First-principles data

r2SCAN run on La6CoNiSn2 (I4/mmm) finished: reflectance dip wavelength = 610 nm, reflectance at the local minimum of the reflection spectrum = 46 %
r2SCAN run on MgZr2Pd3 (P-3m1) finished: reflectance dip wavelength = 400 nm, reflectance at the local minimum of the reflection spectrum = 33 %
r2SCAN run on Ti6Ge2Sb (P-62m) finished: reflectance dip wavelength = 530 nm, reflectance at the local minimum of the reflection spectrum = 39 %
r2SCAN+rVV10 run on Y6Ir2AuTe3 (C2/m) finished: reflectance dip wavelength = 610 nm, reflectance at the local minimum of the reflection spectrum = 26 %
r2SCAN run on ordered SrPt2Ga0.5Al1.5 (P-4m2) finished: reflectance dip wavelength = 390 nm, reflectance at the local minimum of the reflection spectrum = 39 %
r2SCAN run on GdYAgIn (F-43m) finished: reflectance dip wavelength = 560 nm, reflectance at the local minimum of the reflection spectrum = 47 %
r2SCAN run on Sc2ZrCuO (P4/mmm) finished: reflectance dip wavelength = 570 nm, reflectance at the local minimum of the reflection spectrum = 47 %
r2SCAN run on MgPd6Al8 (R-3) finished: reflectance dip wavelength = 410 nm, reflectance at the local minimum of the reflection spectrum = 34 %
r2SCAN+rVV10 run on Th3PaSe4 (I4/mmm) finished: reflectance dip wavelength = 450 nm, reflectance at the local minimum of the reflection spectrum = 25 %
r2SCAN run on Y4CN (Imma) finished: reflectance dip wavelength = 420 nm, reflectance at the local minimum of the reflection spectrum = 22 %
r2SCAN run on ordered LaGa1.5Al0.5 (Fmmm) finished: reflectance dip wavelength = 580 nm, reflectance at the local minimum of the reflection spectrum = 44 %
r2SCAN run on Sr3Au4 (Immm) finished: reflectance dip wavelength = 550 nm, reflectance at the local minimum of the reflection spectrum = 42 %